Computed values

PET-OMat-S (machine-learned potential) predicts that tetragonal CaMoTe2Cl in I-4m2 (remark: doubtful: it relaxed to a cell whose proportions differ from the given one's by over 8%) has a min. optical phonon freq. at Γ (imag. as negative) of 10.10 cm⁻¹.

rigid-ion Morse (force field) predicts that rhombohedral magnesium zinc oxide (Mg5Zn2O7) in R-3m (uniaxial strain ∥ [11-20]: -1.5%) has an E_strain of 1.808 meV atom⁻¹ and an applied uniaxial stress (σ > 0 for tension) of -4.158 GPa.

PBEsol predicts that orthorhombic ordered SrHf0.5Ti0.5O3 in Pmm2 (+3.6% shear deformation between [001] and [010]) has an E_strain of 4.154 meV atom⁻¹ and a τ of 2.884 GPa.

PBEsol gives In5P3As2 in R3m (+0.5% uniaxial strain along [0001]) an E_strain of 0.190 meV atom⁻¹ and an applied uniaxial stress (σ > 0 for tension) of 0.482 GPa.

PBE gives cubic NiCu intermetallic in Pm-3m a volume of 11 Å^3/atom.

PBE gives NaFeF3 in Cmcm (spins alternating (001) planes) a magnetic moment per atom of 0.0 μ_B/atom.

PET-MAD-S 1.6 (machine-learned potential) gives a sheet of ordered MoS1.5Se0.5 (under an in-plane biaxial strain of -0.5%) an E_strain of 0.760 meV atom⁻¹ and an avg. in-plane σ2D (tension > 0) of -0.825 N/m.

PBEsol gives Al2ScInN4 in I-4m2 a conduction-band effective mass of 0.49 m0.

LDA predicts that rhombohedral ordered ZnS0.6Se0.4 in R3m (uniaxial strain ∥ [1-100]: -1.2%) has a volume of 20 Å^3/atom.

LDA gives monoclinic ordered Cd0.5Zn0.5S0.75Se0.25 in Pm a calculated E_gap of 0.8 eV.

PET-OMat-S (machine-learned potential) predicts that Nd2Li3Ag in R-3m (+3% uniaxial strain along [0001], other dimensions held) has an E_strain of 2.677 meV atom⁻¹ and an applied uniaxial stress (σ > 0 for tension) of 1.154 GPa.

MACE-MPA-0 (machine-learned potential) predicts that hexagonal ordered In0.5Sc0.5Y2N3 in P-6m2 has a bulk elastic modulus of 115 GPa.